We ran r²SCAN on YRu<sub>2</sub>P<sub>2</sub> in Fmmm and found that its a-axis length is 5.704 angstrom, its b-axis lattice constant is 5.703 angstrom, its unit cell dimension c is 9.563 angstrom, its density is 7.537 g/cm^3, its ⟨d<sub>NN</sub>⟩ is 2.490 angstrom and its average nearest-neighbor distance around Ru (CN = 4) is 2.339 angstrom.
When Nb2WMo2 in I4/mmm is calculated with r²SCAN, the a-axis length is 3.203 angstrom, the unit cell dimension c is 16.12 angstrom, the density is 11.28 g/cm^3 and the ⟨d<sub>NN</sub>⟩ is 2.758 angstrom.
When Rh3Zn2Sb in P-3m1 is calculated with r²SCAN, the a-axis length is 4.341 angstrom, the unit cell dimension c is 5.334 angstrom, the density is 10.71 g/cm^3 and the ⟨d<sub>NN</sub>⟩ is 2.590 angstrom.
We ran GGA-PBEsol on NbMo<sub>3</sub> in P4/mmm and found that its a-axis length is 4.470 angstrom, its unit cell dimension c is 3.163 angstrom, its density is 10.00 g/cm^3 and its ⟨d<sub>NN</sub>⟩ is 2.738 angstrom.